First-principles data

DFT-r2SCAN run on Ac2O2(CN2) (space group Cmce) finished: ΔEf = -2.30 eV atom⁻¹
DFT-r2SCAN run on Mg3PN (space group Pnma) finished: ΔEf = -0.89 eV atom⁻¹
r²SCAN+rVV10 run on MnSbF9 (space group P-3) finished: max. atomic moment = 2.26 μ_B, magnetisation μ0M = 0.00 T, lowest energy among non-FM spin configurations, referenced to FM = -1 meV per magnetic atom
DFT-r2SCAN run on Pt2Zn (space group Pmma) finished: total magnetic moment per atom = 0.00 μB per atom
r²SCAN+U run on GaTi2Sn8TaO16 (space group C222), (100) surface finished: ionisation energy = 5.05 eV
DFT-PBEsol run on Ti7S8 (space group Amm2) finished: mean atomic volume = 14.8 Å³/atom
DFT-r2SCAN run on KPb5AlO12 (space group C2/m) finished: ΔEf = -1.32 eV atom⁻¹
r²SCAN+U run on pyrochlore Pt2In2O7 finished: mean atomic volume = 11.3 Å³/atom
DFT-HSE06 run on Ba3GeO5 (space group P4/ncc) finished: mean atomic volume = 17.7 Å³/atom
DFT-r2SCAN run on Ti2V4Ge3C4(0001) surface (space group P-6m2) finished: WF = 5.56 eV
DFT-r2SCAN run on K2CaHgF6 (space group R3) finished: shear elastic modulus = 12 GPa, E = 32 GPa
DFT-r2SCAN run on CaW4Ru45Os6 (space group P-6m2) finished: shear elastic modulus = 184 GPa, E = 465 GPa
r²SCAN+rVV10 run on Se5S (space group C2) finished: ΔEf = 0.01 eV atom⁻¹
DFT-r2SCAN run on Nb2MoC3 (space group P-3m1) finished: shear elastic modulus = 199 GPa, E = 496 GPa
DFT-HSE06 run on magnesium selenide (space group Cmc2_1) finished: computed energy gap = 2.99 eV [experiment: MgSe (zincblende, F-43m): band gap = 4.0 eV]
DFT-r2SCAN run on NbMoNi3Si (space group P63mc) finished: average energy of a set of vacancies = 2.24 eV
r²SCAN+rVV10 run on MoHg6As7P7 (space group R3) finished: total magnetic moment per atom = 0.00 μB per atom
HSE06+D3 run on CaIn2Se4 (space group R-3m) finished: ΔEf = -1.07 eV atom⁻¹
DFT-r2SCAN run on Si4Te5Se3 (space group I-4c2) finished: mass density = 4.11 g/cm^3, E_hull (compound itself excluded from the hull) = 14 meV atom⁻¹, cohesive energy Ec = 3.38 eV atom⁻¹
r²SCAN, against HSE06's band edges run on LiRhSeS (space group R3m), interstitial H finished: donor ionization energy ΔED from the conduction band edge = 0.59 eV, EA − EV = 1.23 eV, deepest defect transition level, from the nearer of the VBM and CBM = 0.59 eV, formation energy of interstitial H⁺ with the Fermi level at the valence band maximum (H2 gas reference) = 0.39 eV
DFT-r2SCAN run on Rh4Zr3Te4 (space group P-43m) finished: total magnetic moment per atom = 0.00 μB per atom
DFT-r2SCAN run on La4Ta11VO36 (space group P1) finished: mean atomic volume = 12.1 Å³/atom
DFT-r2SCAN run on CsTh2Te3(0001) surface (space group P6_3/mmc) finished: WF = 1.71 eV
DFT-r2SCAN run on Ac3O4 (space group P-3m1) finished: mass density = 8.72 g/cm^3, E_hull (compound itself excluded from the hull) = 15 meV atom⁻¹, cohesive energy Ec = 6.55 eV atom⁻¹, N(EF) = 0.07 per eV per atom